Formula & Symmetry & Case & Functional & Remark & Result \\
\hline
strontium gallium hydride (SrGa$_2$H$_2$) & P$\bar{3}$m1 & - & HSEsol & - & near-Fermi-level density of states (DOS, window half-width ≈ 0.2 eV) 0.027 states/eV per atom \\
GaVO4 & Fd-3m & - & r²SCAN & - & wavenumber of the lowest-lying optical phonon at the Brillouin zone centre (negative if imaginary) 117.4 cm-1; average high-frequency dielectric constant 4.397; long-wavelength refractive index n$_∞$ averaged over polarisation directions 2.097; birefringence (n$_e$ − n$_o$) 0.000 \\
AgAuCuTaTe$_4$ & P222 & - & r²SCAN & - & calculated min. direct gap 1.675 eV \\
intermetallic MoPt$_2$Au & P4/mmm & - & RPA@PBEsol & doubtful: it includes the strain energy of another functional's geometry & enthalpy of formation -0.23 eV/atom \\
zirconium niobium vanadium nitride (ZrNbVN$_3$) & P$\bar{3}$m1 & - & SevenNet-l3i5 (machine-learned potential) & - & K$_0$ 260 GPa \\
barium gold tin selenide (BaAu$_2$SnSe$_4$) & I222 & - & PET-OMat-S (machine-learned potential) & - & arithmetic mean of the Voigt and Reuss shear moduli 7.83 GPa; E$_{Hill}$ 21.25 GPa; ν$_H$ 0.357; longitudinal sound speed in the polycrystalline material 2.318 km/s; shear sound speed (polycrystalline) 1.093 km/s; Debye characteristic temperature from elastic data 117.1 K \\
TiZrSe4 & P-3m1 & - & rVV10 & - & wavenumber of the lowest-lying optical phonon at the Brillouin zone centre (negative if imaginary) 27.51 cm-1 \\
TlCoCl$_3$ (thallium cobalt trichloride) & P6$_3$/mmc & - & GGA-PBEsol & - & near-Fermi-level density of states (DOS, window half-width ≈ 0.2 eV) 0.858 states/eV per atom; degree of spin polarisation around E$_F$ -87.78 %; largest single-site spin moment (m$_{max}$) 2.431 Bohr magnetons \\
intermetallic TiPtZnIn & F$\bar{4}$3m & - & GGA-PBEsol & - & enthalpy of formation -0.44 eV/atom \\
Pb$_2$SbI & R$\bar{3}$m & - & r²SCAN & - & K$_0$ 33 GPa \\
TlCl$_2$Br & Cm & - & rev-vdW-DF2 & - & wavenumber of the lowest-lying optical phonon at the Brillouin zone centre (negative if imaginary) 29.85 cm-1 \\
tin silicide (SnSi$_5$) & I$\bar{4}$m2 & +3% axial strain in the [001] direction & HSE & - & calculated min. direct gap 1.027 eV \\